We ran DFT (r2SCAN) on PdTi(010) surface in P2_1/m (11.3 Å film) and found that its work function Φ is 4.2 eV.
We ran SOGGA on Rh2LaSi2N(100) surface in I4/mmm (4.0 Å film) and found that its work function Φ is 4.1 eV.
When Zr6C3N2 in C2/m is calculated with OFR2, the average DOS within approximately ±0.4 eV of the Fermi level is 0.306 states/eV per atom.
When a scandium dopant on an iridium site (Sc_{Ir}) in IrGe4 in P3_121 (1 in 6) is calculated with DFT (PBEsol), the average DOS within approximately ±0.4 eV of the Fermi level is 0.320 states/eV per atom.